Compound; Symmetry; Case; Method; Integrated spin density summed over all Ge sites [electrons]; Integrated spin density summed over all Mg sites [electrons]; Integrated spin density summed over all O sites [electrons]
α-quartz GeO2; P3121; Mg on Ge's site, charge -1, spin 1/2, about C2 symmetry; DFT-HSE06; -0.01; -0.01; 1.02